Computed values

Crystal; System; Theory; Remark; QCC C_Q for In-115 [MHz]; η_Q
amorphous InGaZnO4; "In atom (bonded to 5 O; 3.68 Å from the defect) at interstitial H (charge +1; as a hydroxyl; nearest metals Ga at 2.3 Å, Zn at 2.5 Å, Zn at 2.5 Å, In at 2.6 Å and Zn at 2.7 Å)"; DFT (r2SCAN); "such values missed their lab check, which had only other elements; a learned potential made the glass"; 251; 0.29